We ran HSE on PtGeSb(010) surface in P2_1/c (9.7 Å film) (remark: doubtful: it includes the strain energy of another functional's geometry) and found that its γ_surf is 1.19 J m⁻².
When the (11-20) facet of sodium lithium tantalum sulfide (NaLiTa2S4) in P-3m1 (8.3 Å film) is calculated with mBEEF (remark: doubtful: it includes the strain energy of another functional's geometry), the γ_surf is 1.37 J m⁻².